- Ba8 Pd3 Pt2 [#12]: DFT-r2SCAN net magnetic moment μ 0.0 μB/atom
- Ca2 I2 Se4 Y3 [#164]: r²SCAN+rVV10 spectral width of the transparent region above the lowest plasmon frequency 1.85 eV, photon-energy span of the hyperbolic band 0.60 eV, chroma C* 43, CIE 1976 lightness (L*) 37, color coordinate a* 43, colour coordinate b* 8
- Al4 C6 Hf3 [#166]: DFT-r2SCAN photon-energy span of the hyperbolic band 0.18 eV, chroma C* 10, CIE 1976 lightness (L*) 59, color coordinate a* 10, colour coordinate b* 0.0, lowest of the three principal plasma energies 0.85 eV
- Ga1 N1 Nb2 [#194]: DFT-r2SCAN E_form -0.7 eV/atom
- B4 Ho1 V1 [#191]: DFT-PBEsol E_form -0.8 eV/atom
- Bi2 S2 Te1 [#160]: r²SCAN+rVV10 ρ 7.02 g/cm³, energy relative to the most stable decomposition products 21 meV per atom, crystal binding energy relative to isolated atoms 3.10 eV/atom
- CuCoO₂ delafossite: Meep, on r²SCAN+U with the gap of HSE06 248 nm extinction ratio as a wire-grid polarizer 49.2 dB, pass-axis transmittance of the wire grid at 248 nm 40 %
- TiMoTeSeS2 [P-3m1], temperature: 300, bands: hse06: Boltzmann transport at a constant relaxation time (r²SCAN's bands fitted to HSE06's, with spin-orbit coupling) undoped Seebeck coefficient at room temperature -130 uV/K